Crystal & Space group & System & Method & Remark & Result \\
\hline
Ir2ZnAl & Fm-3m & - & DFT (r2SCAN) & - & unit cell dimension a 5.991 Å; calculated density 14.73 g/cc; average nearest-neighbor distance 2.594 Å; shortest interatomic distance 2.594 Å \\
Ti3Rh6FeCo2 & C2/m & - & DFT (PBEsol) & not the ground state & ΔH_mix relative to TiRh2Co (P4/mmm) and TiRh2Fe (P4/mmm) -1.707 meV atom⁻¹; ν_VRH 0.283; polycrystalline longitudinal sound velocity 6.326 km/s; polycrystalline transverse sound velocity 3.482 km/s; elastic Debye temperature θD 491.6 K \\
As4TeS5 & Cm & - & TPSSh & doubtful: it includes the strain energy of another functional's geometry & ΔH_mix relative to As2Te3 (C2/m) and As2S3 (C2/m) 9.794 meV atom⁻¹ \\
CrGaSe3 & Cmc2_1 & nanosheet, layer number N = 1 & rVV10 & - & max. atomic spin moment ms 2.931 Bohr magnetons \\